According to DFT-r2SCAN, BaPd4In4 (space group I4/m) has a 5p orbital population per In atom (occupied states) of 2.1 and an indium 5p band centre (filled states only, Fermi level at zero) of -2.93 eV.
According to DFT-r2SCAN, La2RuZn16 (space group R3m) has a partial DOS of La 5d states at EF per eV and La atom of 1.07, a partial DOS of La 4f states at EF per eV and La atom of 0.10, a partial DOS of Ru 4d states at EF per eV and Ru atom of 1.10 and a partial DOS of Zn 3d states at EF per eV and Zn atom of 0.010.
At the DFT-r2SCAN level, Pd3Pt2Cu6 (space group R-3m) shows a σ_abs/V for a small spherical nanoparticle in water at λ = 400–700 nm of 19 μm²/μm³ and a σ_abs/V for a small spherical nanoparticle in water at λ = 700–1350 nm of 3.6 μm²/μm³.
According to DFT-r2SCAN, Fe5Ir6Ga (space group Cmmm) has a 3d orbital population per Fe atom (occupied states) of 6.4, an iron 3d band centre (filled states only, Fermi level at zero) of -4.33 eV, a 5d orbital population per Ir atom (occupied states) of 8.1, an iridium 5d band centre (filled states only, Fermi level at zero) of -3.81 eV, a 4s orbital population per Ga atom (occupied states) of 1.2 and a gallium 4s band centre (filled states only, Fermi level at zero) of -8.57 eV.
At the r²SCAN+rVV10 level, C3H5BrN2O (space group P2_1/c) shows a C11 of 18.1 GPa, a C12 of 10.6 GPa, a C13 of 15.2 GPa, a C22 of 21.3 GPa, a C23 of 13.7 GPa and a C33 of 25.6 GPa.
At the DFT-r2SCAN level, Sc2IrPd3Ge4 (space group P-4m2) shows a 3d orbital population per Sc atom (occupied states) of 1.8, a scandium 3d band centre (filled states only, Fermi level at zero) of -1.93 eV, a 4d orbital population per Pd atom (occupied states) of 9.2, a palladium 4d band centre (filled states only, Fermi level at zero) of -3.96 eV, a 5d orbital population per Ir atom (occupied states) of 8.1 and an iridium 5d band centre (filled states only, Fermi level at zero) of -3.24 eV.
At the DFT-r2SCAN level, La3Ag2Zn7 (space group R-3m) shows a mean atoms-in-molecules (AIM) charge on La of 1.24 e, a mean atoms-in-molecules (AIM) charge on Ag of -0.55 e and a mean atoms-in-molecules (AIM) charge on Zn of -0.37 e.
At the r²SCAN+rVV10 level, C8H14CaN4O8S2 (space group P-1) shows a 1s orbital population per H atom (occupied states) of 0.4, an occupied H 1s band center relative to the valence band maximum of -7.46 eV, a 3p orbital population per S atom (occupied states) of 4.4 and an occupied S 3p band center relative to the valence band maximum of -1.63 eV.
At the DFT-HSE06 level, NdSeCl (space group Pnma) (remark: 4f levels left out) shows a computed energy gap of 3.02 eV.
According to DFT-r2SCAN, Pr3Pt3Sb4 (space group I-43d) has a cell volume per atom of 24.9 A^3/atom.
According to DFT-r2SCAN, Sc2NiS (space group Cmcm) has a cell volume per atom of 17.2 A^3/atom.
According to DFT-r2SCAN, InAl2Ge2 (space group P-3m1) has a ρλ product along the least favorable axis of 17.7 ×10⁻¹⁶ Ω m².
According to DFT-r2SCAN, Sc6NiGa3 (space group P2_1/m) has a ΔHf of -0.49 eV/atom.
In the lab, BaCuTeF (P4/nmm) shows a band gap of 2.3 eV (P4/nmm, 298 K, bulk) and a band gap of 2.3 eV (298 K, bulk sample). According to DFT-HSE06, BaCuTeF (space group P4/nmm) has a computed minimum direct band gap of 1.94 eV, a computed band gap with SOC of 1.73 eV and a computed SOC-corrected minimum direct gap of 1.73 eV.
According to DFT-r2SCAN, YPt2CuGa (space group I-4m2) has a σ_abs/V for a small spherical nanoparticle in water at λ = 400–700 nm of 21 μm²/μm³ and a σ_abs/V for a small spherical nanoparticle in water at λ = 700–1350 nm of 5.0 μm²/μm³.
According to DFT-r2SCAN, BaAuInSn2 (space group Imm2) has an average Bader volume of Ba of 28.6 Å³, an average Bader volume of Au of 29.3 Å³, an average Bader volume of In of 25.4 Å³ and an average Bader volume of Sn of 29.3 Å³.
At the r²SCAN+rVV10 level, CsRbNa2Br4 (space group P2/m) shows a 5p orbital population per Cs atom (occupied states) of 6.0, an occupied Cs 5p band center relative to the valence band maximum of -6.51 eV, a 4p orbital population per Rb atom (occupied states) of 6.0, an occupied Rb 4p band center relative to the valence band maximum of -9.20 eV, a 4p orbital population per Br atom (occupied states) of 5.8 and an occupied Br 4p band center relative to the valence band maximum of -0.67 eV.
According to DFT-r2SCAN, Ca3CuAl3Ge2 (space group P-62m) has an unscreened Drude plasma frequency ħω_p of 2.74 eV, a first (lowest) plasmon energy of 14.05 eV, an absorptance averaged over the solar spectrum in the opaque limit of 44 %, a visible light transmission (VLT) through a 10 nm film of 19 %, an energy width ΔE of the hyperbolic window of 0.00 eV and an average interband contribution to Im(ε) in the 800–2500 nm range of 26.
At the DFT-r2SCAN level, Ca2Pd5Al2Sn (space group P4/mbm) shows a 4d orbital population per Pd atom (occupied states) of 9.5, a palladium 4d band centre (filled states only, Fermi level at zero) of -3.50 eV, a 3p orbital population per Al atom (occupied states) of 2.3, an aluminum 3p band centre (filled states only, Fermi level at zero) of -3.37 eV, a 5s orbital population per Sn atom (occupied states) of 1.5 and a tin 5s band centre (filled states only, Fermi level at zero) of -7.71 eV.
At the DFT-r2SCAN level, ZnGa6Al2 (space group P-6m2) shows a σ_abs/V for a small spherical nanoparticle in water at λ = 400–700 nm of 1.4 μm²/μm³ and a σ_abs/V for a small spherical nanoparticle in water at λ = 700–1350 nm of 0.40 μm²/μm³.
At the DFT-r2SCAN level, Y2MgZr3N6 (space group C2/m) shows an average Bader volume of Y of 12.6 Å³, an average Bader volume of Mg of 5.2 Å³, an average Bader volume of Zr of 11.3 Å³ and an average Bader volume of N of 14.7 Å³.
According to DFT-r2SCAN, Mg4VRh5 (space group P4/mmm) has a Js of 0.040 T and a spin polarisation P(EF) of 22 %.
At the r²SCAN + spin-orbit coupling level, CuMgO2 (space group I4_1/amd) shows a m_orb(Cu) for M ∥ c of 0.076 Bohr magnetons, a m_orb(O) for M ∥ c of -0.003 Bohr magnetons, a mL(Cu) with spins along the a direction of 0.025 Bohr magnetons and a mL(O) with spins along the a direction of -0.001 Bohr magnetons.
According to r²SCAN+rVV10, RbAuPo2 (space group P4/mbm) has a shortest Au–Po bond length of 2.77 Å and a shortest Rb–Po bond length of 3.80 Å.